Simulation summary

- Y6NiIn2 (P-62m): LDA density of electronic states g(E) within roughly 0.4 eV on either side of the Fermi level 1.375 states/eV per atom
- InSnSb (P3m1), Zn substituting for In, 1 in 9: PBEsol density of electronic states g(E) within roughly 0.4 eV on either side of the Fermi level 0.464 states/eV per atom
- Sn₃AlIr₄La₂ (P-4m2): BEEF-vdW density of electronic states g(E) within roughly 0.4 eV on either side of the Fermi level 0.633 states/eV per atom
- Pd₆Sr₂BSi (C2/m), neutral H in an interstitial position, supercell of 30 atoms: r2SCAN density of electronic states g(E) within roughly 0.4 eV on either side of the Fermi level 0.374 states/eV per atom